We ran PBEsol on fcc aluminium and found that its bulk modulus is 83 GPa. In the lab, it shows a bulk modulus of 76 GPa (polycrystal, average value).
When Zn4S3O (No. 8) (-1.2% biaxial strain parallel to (010)) is calculated with PBEsol, the mean electron mass is 0.17 m_e.
We ran PBEsol on lutetium orthoniobate (No. 13) and found that its volume is 11.6 Å³/atom.
We ran PBE on CsCl-type nickel monosilicide (remark: doubtful: it includes the strain energy of another functional's geometry) and found that its energy relative to the P213 structure is 122.3 meV/atom.
When WMoS4 (No. 187) (+2.4% biaxial strain parallel to (0001)) is calculated with LDA (VWN), the hole mass (harmonic mean over directions) is 0.583 m_e.
When Pb2WTeO8 (No. 82) (fixed Ba2WTeO8 cell) is calculated with r²SCAN, the mean electron mass is 1.30 m_e.
We ran PBE on RuMoN2 (No. 164) and found that its volume is 10.0 Å³/atom.
When Sn5MgO6 (P4mm) (-0.8% biaxial strain in the (001) plane) is calculated with r2SCAN+D3(BJ), the lattice constant a is 3.789 Å, the lattice constant c is 14.32 Å, the density is 5.764 g/cm³, the mean distance to the nearest neighbour is 2.145 Å, the shortest distance from O to its first shell of neighbours is 1.953 Å and the longest distance from O to its first shell of neighbours is 2.242 Å.